Computed values

Within DFT (r2SCAN), a 2D slab of monoclinic Bi2Sb4Se6Te3 (space group #12) (N = 2 layers) is found to have a valence band maximum below the vacuum level of 5.5 eV. a monoclinic Na3In2CoO6(010) slab (space group #12) (4.7-Å-thick slab) was studied in DFT (r2SCAN), where its mean distance to the closest neighbouring atom equals 2.069 angstrom, its film thickness measured between the outermost atomic centers equals 3.123 angstrom and its shortest interatomic distance equals 1.976 angstrom. Within DFT (r2SCAN), a tetragonal SrAuSi3(100) slab (space group #107) (8.9-Å-thick slab) (remark: doubtful: it includes the strain energy of another functional's geometry) is found to have a surface formation energy of 0.8 J m⁻². a cubic CuGaAl(110) slab (space group #216) (12.2-Å-thick slab) was studied in DFT-PBEsol, where its mean distance to the closest neighbouring atom equals 2.483 angstrom, its film thickness measured between the outermost atomic centers equals 10.26 angstrom and its shortest interatomic distance equals 2.472 angstrom. Nitrogen-site carbon (next to 3 Si) in rhombohedral Ge3Si3N8 (space group #146) (1/16 substitution) was studied in DFT (r2SCAN), where its ΔE_sub equals 2.8 eV. hexagonal SnWTe4 (space group #187) was studied in rev-vdW-DF2, where its D(E) averaged from about 0.4 eV below to about 0.4 eV above EF equals 0.403 states/eV per atom. Within DFT-PBE, N substituting for O (site 1 of 3) in WIr3O8 (space group Cmmm) (1 in 16) is found to have a D(E) averaged from about 0.4 eV below to about 0.4 eV above EF of 0.395 states/eV per atom. A neutral cadmium-site vacancy (next to 1 S and 3 Se) in trigonal Cd2HgS2Se (space group #156) (24-atom supercell, referenced to the pure elements) was studied in DFT-PBE, where its formation energy E_f equals 3.3 eV. Silicon-site zinc in tetragonal Pt2Si (space group #139) (1/8 substitution) was studied in PET-MAD-S 1.6 (machine-learned potential) (remark: doubtful), where its ΔE_sub equals 0.6 eV. InGa3TeSe3 (space group P3m1) was studied in PBE+D3(BJ), where its computed gap between the highest occupied and lowest unoccupied levels equals 0.000 eV. Within DFT-PBEsol, rhombohedral LaYO3 (space group #155) is found to have an atomic volume of 16 Å3/atom. a tetragonal SiGeO4(100) slab (space group #113) (8.7-Å-thick slab) was studied in DFT-PBE, where its mean distance to the closest neighbouring atom equals 1.780 angstrom, its film thickness measured between the outermost atomic centers equals 8.459 angstrom and its shortest interatomic distance equals 1.715 angstrom. Within SevenNet-0 (machine-learned potential), a perovskite CaMnO3(100) slab (space group #62) (7.9-Å-thick slab) (remark: not the ground state) is found to have a surface formation energy of 0.9 J m⁻². The (110) surface of SnPtS4 (space group Imma) (5.1 Å film) was studied in DFT-PBE, where its valence band maximum below the vacuum level equals 5.5 eV. Within DFT (r2SCAN), rhombohedral Cd2Zn5O7 (space group #160) (remark: doubtful: it includes the strain energy of another functional's geometry) is found to have a ΔEf of -1.4 eV per atom. Within hybrid DFT (HSE06), a 2D slab of trigonal Zn2PBr (space group #156) (1-layer slab) (remark: doubtful) is found to have a conduction band minimum below the vacuum level of 3.4 eV. Within DFT-PBE, the (101) surface of tetragonal BaNi2As2 (space group I4/mmm) (7.7 Å film) is found to have a work function Φ of 4.0 eV. Scandium-site zirconium in monoclinic ScGaAl2N4 (space group #6) (+3% in-plane biaxial strain, (010)-oriented (hexagonal parent {11-20}), doping level 1 in 4) was studied in hybrid DFT (HSE06), where its computed largest Eg near the Fermi energy equals 2.800 eV, its computed gap between the highest occupied and lowest unoccupied levels equals 0.363 eV, its net μ_spin per cell equals 1 Bohr magnetons and its largest single-site spin moment (m_max) equals 0.174 Bohr magnetons. a hexagonal Pd2BiSb(11-20) slab (space group #187) (10.5-Å-thick slab) was studied in DFT-PBE, where its work function Φ equals 4.4 eV. Within MACE-MPA-0 (machine-learned potential), rhombohedral Pb4SnSe4Te (space group #160) (remark: without LO-TO splitting) is found to have a highest phonon wavenumber at q = 0 (without LO–TO splitting) of 160 1/cm. Within DFT-PBE, a neutral F vacancy in CaCuF4 (space group I4/mcm) (24-atom cell) is found to have a net μ_spin per cell of 3 Bohr magnetons and a largest single-site spin moment (m_max) of 0.655 Bohr magnetons. The neutral phosphorus self-interstitial in orthorhombic CdP2 (space group #33) (24-site supercell) was studied in HSE06+D3(BJ), where its computed gap between the highest occupied and lowest unoccupied levels equals 0.000 eV. Experimentally, Al0.25Ga0.75N (alloy) has an optical gap of 4.2 eV (film, nanostructure, 10 K, approximate absorption edge, waveguide layer in GaN quantum dot heterostructure, photoluminescence excitation). Within DFT-PBE, Zn substituting for Al in Ga3AlN4 (space group P3m1) (under +3% of biaxial strain in the (0001) plane, 1 in 4) is found to have a computed largest Eg near the Fermi energy of 1.934 eV and a computed gap between the highest occupied and lowest unoccupied levels of 0.000 eV. an orthorhombic TaNb2N3(010) slab (space group #38) (7.4-Å-thick slab) was studied in DFT (r2SCAN), where its work function Φ equals 4.3 eV. Within DFT-PBE, silicon-site arsenic (next to 4 Pd and 2 Pt) in tetragonal PtPdSi2 (space group #99) (1/16 substitution) is found to have a ΔE_sub of 1.1 eV. trigonal InAlN2 (space group #156) was studied in DFT-PBEsol, where its ΔEf equals -0.7 eV per atom. Within DFT-PBEsol, orthorhombic Al2ZrO5 (space group #63) is found to have a directionally averaged hole effective mass (harmonic mean) of 1.134 m_0. A sheet of In2SbCl (space group P-6m2) (1 layer) was studied in rev-vdW-DF2, where its valence band maximum below the vacuum level equals 4.8 eV. Within PBE+D3, the (101) surface of CdIn2Se4 (space group I-42m) (5.2 Å film) (remark: doubtful: it includes the strain energy of another functional's geometry) is found to have a surface formation energy of 0.5 J m⁻². A (0001)-oriented slab of Ti (around 12 angstroms thick, outermost titanium swapped out for aluminum) was studied in vdW-DF-cx, where its work function Φ equals 4.6 eV. tetragonal TiTaO4 (space group #119) was studied in DFT-PBEsol, where its largest single-site spin moment (m_max) equals 0.644 Bohr magnetons. In experiments on Al (Fm-3m), the band gap is 0 eV (a metal, no gap). Within SCAN, fcc Al is found to have a computed bandgap energy of 0.0 eV.